First-principles data

SnGe5 [Cm] by HSE06 => calculated widest band gap in the vicinity of the Fermi level 0.272 eV, calculated E_gap (HOMO-LUMO) 0.272 eV